* tetragonal Fe3Co5 [#107]: r²SCAN mean Bader basin volume (Fe) 11.0 Å³, mean Bader basin volume (Co) 11.4 Å³
* orthorhombic Hf3Fe2Ga6 [#59]: r²SCAN mean Bader basin volume (Hf) 14.8 Å³, mean Bader basin volume (Fe) 13.7 Å³, mean Bader basin volume (Ga) 17.3 Å³
* tetragonal ordered RbHg0.5Cd0.5Cl3 [#87]: r2SCAN+rVV10 mean Bader basin volume (Rb) 28.5 Å³, mean Bader basin volume (Hg) 19.3 Å³, mean Bader basin volume (Cd) 15.5 Å³, mean Bader basin volume (Cl) 30.9 Å³
* Sc2S3 [C2/m]: r²SCAN mean Bader basin volume (Sc) 10.0 Å³, mean Bader basin volume (S) 28.8 Å³
* hexagonal Mo9Se11 [#176]: r²SCAN mean Bader basin volume (Mo) 14.2 Å³, mean Bader basin volume (Se) 29.6 Å³
* simple cubic Bi [#221]: r2SCAN+rVV10 mean Bader basin volume (Bi) 34.0 Å³
* monoclinic Ag2(NH3)(N5)2 [#14]: r²SCAN mean Bader basin volume (Ag) 23.5 Å³, mean Bader basin volume (N) 12.4 Å³, mean Bader basin volume (H) 3.2 Å³
* orthorhombic Ba2BiScTi2O9 [#65]: r²SCAN mean Bader basin volume (Ba) 20.7 Å³, mean Bader basin volume (Bi) 18.4 Å³, mean Bader basin volume (Sc) 7.7 Å³, mean Bader basin volume (Ti) 6.8 Å³, mean Bader basin volume (O) 12.4 Å³
* monoclinic KSr2PuO6 [#14]: r2SCAN+U mean Bader basin volume (K) 18.3 Å³, mean Bader basin volume (Sr) 17.7 Å³, mean Bader basin volume (Pu) 12.9 Å³, mean Bader basin volume (O) 16.1 Å³
* rhombohedral Sr3MgIr8 [#160]: r²SCAN mean Bader basin volume (Sr) 15.5 Å³, mean Bader basin volume (Mg) 6.3 Å³, mean Bader basin volume (Ir) 21.0 Å³
* tetragonal LaAc4N5 [#79]: r²SCAN mean Bader basin volume (La) 21.0 Å³, mean Bader basin volume (Ac) 23.8 Å³, mean Bader basin volume (N) 18.6 Å³
* U2H2BrCl3 [P3m1]: r2SCAN+rVV10 mean Bader basin volume (U) 20.0 Å³, mean Bader basin volume (H) 7.2 Å³, mean Bader basin volume (Br) 33.5 Å³, mean Bader basin volume (Cl) 29.3 Å³
* monoclinic TlMnCrSe3 [#11]: r²SCAN mean Bader basin volume (Tl) 31.5 Å³, mean Bader basin volume (Mn) 13.1 Å³, mean Bader basin volume (Cr) 11.2 Å³, mean Bader basin volume (Se) 30.1 Å³
* orthorhombic RaAsF [#63]: r2SCAN+rVV10 mean Bader basin volume (Ra) 28.6 Å³, mean Bader basin volume (As) 31.8 Å³, mean Bader basin volume (F) 15.3 Å³
* hexagonal RbV3Sb5 [#191]: r2SCAN+rVV10 mean Bader basin volume (Rb) 29.4 Å³, mean Bader basin volume (V) 11.7 Å³, mean Bader basin volume (Sb) 34.5 Å³
* monoclinic Y8RhAu2 [#12]: r²SCAN mean Bader basin volume (Y) 20.8 Å³, mean Bader basin volume (Rh) 44.2 Å³, mean Bader basin volume (Au) 42.1 Å³
* CeIrGe [Pnma]: r²SCAN mean Bader basin volume (Ce) 18.9 Å³, mean Bader basin volume (Ir) 23.3 Å³, mean Bader basin volume (Ge) 16.8 Å³
* monoclinic Zr6GeAs3P2 [#12]: r²SCAN mean Bader basin volume (Zr) 14.2 Å³, mean Bader basin volume (Ge) 25.3 Å³, mean Bader basin volume (As) 26.3 Å³, mean Bader basin volume (P) 23.7 Å³
* triclinic Fr4FeGa3S8 [#1]: r2SCAN+rVV10 mean Bader basin volume (Fr) 42.8 Å³, mean Bader basin volume (Fe) 12.0 Å³, mean Bader basin volume (Ga) 12.2 Å³, mean Bader basin volume (S) 34.7 Å³
* tetragonal Fe7Ir [#123]: r²SCAN mean Bader basin volume (Fe) 11.3 Å³, mean Bader basin volume (Ir) 18.6 Å³
* monoclinic Zr2Cr4Co3C3 [#15]: r²SCAN mean Bader basin volume (Zr) 12.6 Å³, mean Bader basin volume (Cr) 9.7 Å³, mean Bader basin volume (Co) 15.1 Å³, mean Bader basin volume (C) 10.2 Å³
* SrLa3Al8 [P3m1]: r²SCAN mean Bader basin volume (Sr) 18.7 Å³, mean Bader basin volume (La) 24.0 Å³, mean Bader basin volume (Al) 22.8 Å³
* La2YB10O19 [C2]: r²SCAN mean Bader basin volume (La) 18.6 Å³, mean Bader basin volume (Y) 17.1 Å³, mean Bader basin volume (B) 1.4 Å³, mean Bader basin volume (O) 14.0 Å³
* monoclinic PbMn2I8 [#12]: r2SCAN+U+rVV10 mean Bader basin volume (Pb) 26.6 Å³, mean Bader basin volume (Mn) 16.9 Å³, mean Bader basin volume (I) 51.3 Å³